Calculated properties

At the hybrid DFT (HSE06) level, GdYNb2O8 (I-4m2) (remark: doubtful: it includes the strain energy of another functional's geometry) shows a GdNbO4–YNbO4 mixing energy (I41/amd endmembers as reference) of 1.415 meV atom⁻¹.